Crystal  Symmetry  Theory  Remark  Result
HfTaFe$_{4}$  F-43m  r²SCAN  -  largest local moment 2.39 Bohr magnetons; saturation magnetic polarisation J$_{s}$ 1.04 T; absolute value of the spin polarization at E$_{F}$ 2 %; min(E$_{non}$-FM) − E$_{FM}$ 87 meV per magnetic atom
MgNiO$_{2}$  P4/mmm  r2SCAN+U+rVV10  -  largest local moment 1.65 Bohr magnetons; saturation magnetic polarisation J$_{s}$ 0.00 T; min(E$_{non}$-FM) − E$_{FM}$ -132 meV per magnetic atom
Gd$_{2}$OS$_{2}$  P2$_{1}$/c  r2SCAN+rVV10  -  largest local moment 6.86 Bohr magnetons; saturation magnetic polarisation J$_{s}$ 0.00 T; min(E$_{non}$-FM) − E$_{FM}$ -4 meV per magnetic atom
URh2In  I4/mmm  r²SCAN  -  largest local moment 2.00 Bohr magnetons; saturation magnetic polarisation J$_{s}$ 0.35 T; absolute value of the spin polarization at E$_{F}$ 51 %; min(E$_{non}$-FM) − E$_{FM}$ 60 meV per magnetic atom
Tl$_{2}$ReO$_{2}$F$_{4}$  C2/m  r2SCAN+rVV10  -  largest local moment 0.43 Bohr magnetons; saturation magnetic polarisation J$_{s}$ 0.00 T; min(E$_{non}$-FM) − E$_{FM}$ -1 meV per magnetic atom
U$_{2}$ReOs$_{2}$  Cmcm  r²SCAN  -  largest local moment 0.79 Bohr magnetons; saturation magnetic polarisation J$_{s}$ 0.00 T; absolute value of the spin polarization at E$_{F}$ 0.0 %
Cu$_{2}$TcO$_{3}$  C2/m  r²SCAN  -  largest local moment 1.68 Bohr magnetons; saturation magnetic polarisation J$_{s}$ 0.00 T; min(E$_{non}$-FM) − E$_{FM}$ -8 meV per magnetic atom
V2IBr3  Pc  r²SCAN  -  largest local moment 2.59 Bohr magnetons; saturation magnetic polarisation J$_{s}$ 0.44 T; min(E$_{non}$-FM) − E$_{FM}$ 4.7 meV per magnetic atom
La$_{2}$Fe$_{2}$Cl  P6$_{3}$/mmc  r²SCAN  -  largest local moment 2.24 Bohr magnetons; saturation magnetic polarisation J$_{s}$ 0.00 T; absolute value of the spin polarization at E$_{F}$ 0.0 %; min(E$_{non}$-FM) − E$_{FM}$ -31 meV per magnetic atom
V$_{2}$Cr$_{2}$Si$_{3}$B$_{2}$  Cmmm  GGA-PBE  -  largest local moment 1.17 Bohr magnetons; saturation magnetic polarisation J$_{s}$ 0.00 T; absolute value of the spin polarization at E$_{F}$ 0.0 %; min(E$_{non}$-FM) − E$_{FM}$ -23 meV per magnetic atom
V$_{3}$Tc$_{2}$F$_{15}$  Cm  r2SCAN+U  -  largest local moment 2.07 Bohr magnetons; saturation magnetic polarisation J$_{s}$ 0.08 T; absolute value of the spin polarization at E$_{F}$ 100 %
LuHf3Rh2  Fmm2  r²SCAN  the magnetic order is undecided  largest local moment 0.14 Bohr magnetons; saturation magnetic polarisation J$_{s}$ 0.07 T; absolute value of the spin polarization at E$_{F}$ 9 %; min(E$_{non}$-FM) − E$_{FM}$ 4 meV per magnetic atom
niobium trifluoride  Pm-3m  GGA-PBE  -  largest local moment 0.98 Bohr magnetons; saturation magnetic polarisation J$_{s}$ 0.00 T; absolute value of the spin polarization at E$_{F}$ 0.0 %; min(E$_{non}$-FM) − E$_{FM}$ -5 meV per magnetic atom
Ba$_{2}$PtN$_{2}$  I4/mmm  r²SCAN  -  largest local moment 0.49 Bohr magnetons; saturation magnetic polarisation J$_{s}$ 0.00 T
Mg$_{3}$W$_{2}$Cl$_{12}$  P-31m  r2SCAN+rVV10  -  largest local moment 1.84 Bohr magnetons; saturation magnetic polarisation J$_{s}$ 0.18 T
CrO(OH)2  P1  r²SCAN  -  largest local moment 1.75 Bohr magnetons; saturation magnetic polarisation J$_{s}$ 0.49 T; min(E$_{non}$-FM) − E$_{FM}$ 5 meV per magnetic atom
SrLa$_{2}$FeCrO$_{7}$  P4$_{2}$nm  r2SCAN+U  -  largest local moment 3.82 Bohr magnetons; saturation magnetic polarisation J$_{s}$ 0.00 T; min(E$_{non}$-FM) − E$_{FM}$ -154.3 meV per magnetic atom
CsCo$_{2}$Te$_{2}$  I4/mmm  r2SCAN+rVV10  the magnetic order is undecided  largest local moment 2.07 Bohr magnetons; saturation magnetic polarisation J$_{s}$ 0.00 T; absolute value of the spin polarization at E$_{F}$ 0.0 %; min(E$_{non}$-FM) − E$_{FM}$ -1 meV per magnetic atom
Ba2NiO4  Pmn21  r2SCAN+U  -  largest local moment 1.93 Bohr magnetons; saturation magnetic polarisation J$_{s}$ 0.00 T; min(E$_{non}$-FM) − E$_{FM}$ -21 meV per magnetic atom
Cs$_{2}$ZnPdF$_{6}$  Fm-3m  r²SCAN  -  largest local moment 1.42 Bohr magnetons; saturation magnetic polarisation J$_{s}$ 0.00 T; min(E$_{non}$-FM) − E$_{FM}$ -20 meV per magnetic atom
LuMnGa  Amm2  r²SCAN  -  largest local moment 3.90 Bohr magnetons; saturation magnetic polarisation J$_{s}$ 0.00 T; absolute value of the spin polarization at E$_{F}$ 0.0 %; min(E$_{non}$-FM) − E$_{FM}$ -135 meV per magnetic atom
A-type gadolinium oxide  -  r²SCAN  -  largest local moment 6.83 Bohr magnetons; saturation magnetic polarisation J$_{s}$ 0.00 T; min(E$_{non}$-FM) − E$_{FM}$ -5 meV per magnetic atom
LaCo$_{2}$Ge$_{2}$  I4/mmm  r²SCAN  -  largest local moment 1.15 Bohr magnetons; saturation magnetic polarisation J$_{s}$ 0.00 T; absolute value of the spin polarization at E$_{F}$ 0.0 %; min(E$_{non}$-FM) − E$_{FM}$ -26 meV per magnetic atom
Y$_{2}$Co$_{2}$H$_{9}$  C2/m  r²SCAN  -  largest local moment 0.93 Bohr magnetons; saturation magnetic polarisation J$_{s}$ 0.00 T; absolute value of the spin polarization at E$_{F}$ 0.0 %; min(E$_{non}$-FM) − E$_{FM}$ -52 meV per magnetic atom
Li3Mn2In3O8  R3m  r2SCAN+U  -  largest local moment 3.96 Bohr magnetons; saturation magnetic polarisation J$_{s}$ 0.00 T; min(E$_{non}$-FM) − E$_{FM}$ -186 meV per magnetic atom
Ca3AgRuO6  R-3c  r²SCAN  -  largest local moment 1.53 Bohr magnetons; saturation magnetic polarisation J$_{s}$ 0.00 T; min(E$_{non}$-FM) − E$_{FM}$ -24 meV per magnetic atom
BaNb$_{2}$(CN)$_{8}$  P422  GGA-PBEsol  -  largest local moment 0.15 Bohr magnetons; saturation magnetic polarisation J$_{s}$ 0.00 T; absolute value of the spin polarization at E$_{F}$ 0.0 %; min(E$_{non}$-FM) − E$_{FM}$ -3580 meV per magnetic atom
Ni5Pd6S2  I-4m2  r²SCAN  the magnetic order is undecided  largest local moment 0.39 Bohr magnetons; saturation magnetic polarisation J$_{s}$ 0.14 T; absolute value of the spin polarization at E$_{F}$ 29 %; min(E$_{non}$-FM) − E$_{FM}$ 1 meV per magnetic atom
Fe2VGe  Fm-3m  r²SCAN  -  largest local moment 1.81 Bohr magnetons; saturation magnetic polarisation J$_{s}$ 0.00 T; absolute value of the spin polarization at E$_{F}$ 0.0 %
Cr(SeO$_{4}$)F  C2/c  r2SCAN+U  -  largest local moment 2.40 Bohr magnetons; saturation magnetic polarisation J$_{s}$ 0.00 T; min(E$_{non}$-FM) − E$_{FM}$ -6 meV per magnetic atom
UNpB4  P6/mmm  r²SCAN  the magnetic order is undecided  largest local moment 2.45 Bohr magnetons; saturation magnetic polarisation J$_{s}$ 0.23 T; absolute value of the spin polarization at E$_{F}$ 17 %
Li$_{2}$Ti$_{3}$O$_{6}$  C2  r²SCAN  the magnetic order is undecided  largest local moment 0.18 Bohr magnetons; saturation magnetic polarisation J$_{s}$ 0.00 T; absolute value of the spin polarization at E$_{F}$ 0.0 %; min(E$_{non}$-FM) − E$_{FM}$ -0.6 meV per magnetic atom